| crystal | space group | case | theory | result |
|---|---|---|---|---|
| Y$_{4}$GeSe$_{3}$ | P2/c | on the lattice of Sc4GeSe3 | r²SCAN | mean distance to the nearest neighbour 2.714 Å; mean distance from the Y site to its 6 nearest neighbours 2.747 Å |
| La$_{2}$Au$_{6}$Tl | P$\bar{3}$m1 | on the lattice of La2Au6Al | r²SCAN | mean distance to the nearest neighbour 2.861 Å; mean distance from the Tl site to its 6 nearest neighbours 2.764 Å |
| CuNi₄Nd | Cmmm | same cell size and shape as NdNi₄Si | PBEsol | mean distance to the nearest neighbour 2.443 Å; mean distance from the Cu site to its 8 nearest neighbours 2.403 Å |
| CaCrCl$_{6}$ | R$\bar{3}$ | - | r²SCAN | mean distance to the nearest neighbour 2.367 Å; lattice constant c 16.94 Å; mean distance from the Cl site to its first shell of neighbours 2.311 Å |